DFT results

With HSE12s, we obtain for the (110) surface of CaMgYZn (space group P4mm) (12.6 Å film) a calculated band gap of 0.0 eV.